Calculations on greenockite (CdS) (-1% uniaxial strain along [11-20]) with HSE06 yield a calculated minimum direct energy gap of 1.966 eV. Experiment gives unstrained CdS (P63mc) a band gap of 2.4 eV (bulk).

With DD-r2SCANH, we obtain for RbAuO₂ (space group Cmcm) a calculated minimum direct energy gap of 5.010 eV.

With DD-r2SCANH+SOC, we obtain for CaSc₂O₄ (space group Fd3̄m) a calculated minimum direct energy gap of 7.065 eV.

With HSEsol, we obtain for RbKCd₂As₂ (space group P4mm) a calculated minimum direct energy gap of 0.750 eV.

Calculations on CdZn₃GeO₆ (space group R3m) (on the lattice of CdZn3SnO6) with HSE06 yield a calculated minimum direct energy gap of 1.306 eV.

Calculations on Ti₄Pt₄In₂BiSb (space group I4̄) (+1.5% uniaxial strain along [110]) with HSE06 yield a calculated minimum direct energy gap of 1.165 eV.

With GW (G0W0@r2SCAN), we obtain for tetragonal SiS2 (space group I-42d) (+1.6% biaxial strain in the (001) plane, other dimensions held) a calculated minimum direct energy gap of 5.025 eV.

Calculations on wurtzite BeSe (-1.5% biaxial strain in the (11-20) plane) with GLLB-SC yield a calculated minimum direct energy gap of 5.596 eV. As measured, unstrained BeSe (zincblende, F-43m) has a smallest direct gap of 5.5 eV (direct gap at zone centre).

With DD-PBE0, we obtain for Ag₂CdSiSe₃Te (space group Cm) (+1.5% biaxial strain in the (100) plane) a calculated minimum direct energy gap of 1.121 eV.

Calculations on AuAgF₆ (space group P312) with PBEsol yield a calculated minimum direct energy gap of 0.636 eV.

Calculations on GaAl₂BP₄ (space group P3m1) (+0.5% biaxial strain in the (0001) plane) with r2SCAN yield a calculated minimum direct energy gap of 1.024 eV.

With mTASK, we obtain for InAl₃P₂Sb₂ (space group R3m) (+1.5% biaxial strain in the (0001) plane, other dimensions held) a calculated minimum direct energy gap of 1.505 eV.

Calculations on B₄P₂AsSb (space group P4̄m2) (-3% uniaxial strain along [001]) with PBEsol yield a calculated minimum direct energy gap of 0.522 eV.

With HISS, we obtain for Mg₂Pb₄Se₅Te (space group P3m1) a calculated minimum direct energy gap of 1.994 eV and a harmonic mean of the directional hole effective masses of 0.735 m_0.

With HSE06, we obtain for Al₆As₅Sb (space group P4̄m2) a calculated minimum direct energy gap of 1.730 eV.

With HSE06, we obtain for Sc₃InAl₂N₆ (space group Pmmm) a calculated minimum direct energy gap of 1.924 eV.